r²SCAN predicts that HfO2 in the tetragonal P42/nmc structure with Y replacing 6.25% of the cations, charge-balanced by vacancies on 1.56% of the O sites (epitaxially strained to the (001) plane of the polar phase at -2% biaxial strain, in its own lowest-energy orientation, single Hf30Y2O63 SQS) (remark: not checked against measurements) has a shortest edge of the pseudocubic cell of 4.945 Å, a middle edge of the pseudocubic cell of 5.127 Å and a longest edge of the pseudocubic cell of 5.156 Å.